non-polar orthorhombic (Pbcn) HfO2 with In on 6.25% of the cation sites and Nb on 6.25% of the cation sites, stress-free, one quasi-random Hf28In2Nb2O64 cell by HSE06 on r2SCAN+rVV10 geometries (remark: not checked against measurements) → highest occupied electronic level measured from that of the polar Pca2_1 structure, with energies lined up at the anions -0.35 eV, conduction band edge relative to that of the polar Pca21 phase, with levels aligned at the anions 0.16 eV
non-crystalline InGaZnO4, In atom (neighbours O at 2.09, 2.12, 2.19, 2.20 and 2.20 Å; nearest metal Ga at 2.92 Å; 6.23 Å from the defect) at an O vacancy holding one H (charge 0; as H on metal; the missing O was bonded to 1 In, 1 Ga and 1 Zn; nearest metals Ga at 1.8 Å, Zn at 2.1 Å, In at 2.5 Å, Zn at 2.7 Å and Zn at 3.2 Å) by HSE06 on r2SCAN geometries (remark: not checked against measurements; a learned potential made the glass; it may ionize in a larger cell; this method's Ga and In couplings were 30 to 70% too small in two measured radicals; the isotropic part lacks core polarization; this form is never the stable one in HSE06) → A_iso(¹¹⁵In) 84.0 MHz, A_min(¹¹⁵In) (hyperfine principal value of smallest magnitude) 83.0 MHz, ¹¹⁵In hyperfine coupling tensor principal component (intermediate in magnitude) 83.0 MHz, principal ¹¹⁵In hyperfine coupling constant of greatest magnitude 85.0 MHz
the reaction 2 MoSi2(s) + MoH2Cp2(g) → 3 MoC(s) + 4 SiC(s) + 3 CH4(g) by RPBE//rev-vdW-DF2 (remark: this method missed its lab check, putting depositions too far uphill) → electronic energy change of the reaction, ΔE -3.39 eV, reaction Gibbs energy at 200 °C with all gaseous species at partial pressures of 1 bar -4.51 eV, reaction Gibbs energy at 300 °C with all gaseous species at partial pressures of 1 bar -4.71 eV, reaction Gibbs energy at 400 °C with all gaseous species at partial pressures of 1 bar -4.90 eV
Pd(110)/wz-AlN(0001)/Pd(110) heterostructure under short-circuit conditions, thickness = 8 cation planes, misfit strain applied to the fcc Pd electrodes, abrupt interfaces and a single domain assumed by TASK on r2SCAN+rVV10 geometries (remark: the same calculation in HSE06 missed its lab check) → electron barrier height for polarization directed away from the interface 4.76 eV, electron barrier Φe at the interface with positive bound polarization charge 3.78 eV, hole barrier height for polarization directed away from the interface 1.23 eV, hole barrier Φh at the interface with positive bound polarization charge 2.20 eV